Simulation summary

Calculations on hexagonal WSe2 (2H, P63/mmc) with 6.25% F occupancy of the Se site (2.0×10²¹ F atoms/cm³) (bulk layered host, neutral dopants in periodic supercell geometry, lattice held at undoped r2SCAN+rVV10 values, site sym. m, w/o SOC) with HSE06 on r2SCAN+rVV10 geometries (remark: not checked against measurements; another form is close in energy, and other methods may prefer it) yield a shift on doping of the fourth-lowest level into which the conduction band edge splits (majority spin) of 0.281 eV and a spectral weight of the fourth-lowest level into which the conduction band edge splits (majority spin) of 13 %. Calculations on hexagonal WSe2 (2H, P63/mmc) with 6.25% Cl occupancy of the Se site (2.0×10²¹ Cl atoms/cm³) (layered bulk, neutral dopants in a periodic supercell, undoped r2SCAN+rVV10 lattice parameters, without SOC) with TASK on r2SCAN+rVV10 geometries (remark: not checked against measurements) yield a shift on doping of the fourth-lowest level into which the conduction band edge splits (majority spin) of 0.112 eV and a spectral weight of the fourth-lowest level into which the conduction band edge splits (majority spin) of 14 %.